{"formula": "H-covered Co(0001) (1 ML, fcc sites)", "case": "(dimethylamino)trimethylsilane adsorbed, 0.84 nm² periodic slab, gas held at 10 Pa", "xc": "transition-state theory on rev-vdW-DF2//r2SCAN+rVV10", "remark": "not checked against measurements; another reaction may be faster", "log10 of the equilibrium fractional coverage by the intact molecule, ignoring reactions (250 °C)": -7.7}
{"formula": "low-cristobalite SiO₂(101) with 4.9 single silanol groups per square nanometre", "case": "reaction O-SiMe3* + NH2 → O-SiMe2(CH2)* + NH3 (hydrogen abstraction by a radical; following O-H* + SiMe3(NMe2) → O-SiMe3* + HNMe2; the grafted Si is bonded to one O of the surface), surface cell area 1.63 nm²", "xc": "r2SCAN+rVV10", "N-H distance at the transition state (a bond that the reaction forms) [Å]": 1.34, "C-H distance at the transition state (a bond that the reaction breaks) [Å]": 1.27, "lower bound on the transition state's imaginary frequency [cm-1]": 1280}